First-principles data

compound & system & theory & theoretical minimum direct band gap [eV] \\
\hline
(110)-oriented double perovskite CaHe$_2$ZrF$_6$ surface & 9.0 Å film & HSE06 hybrid DFT & 7.220 \\